When MgZr5P6 in C2/m, No. 12 is calculated with r2SCAN meta-GGA, the elastic tensor component C46 is 34.1 GPa.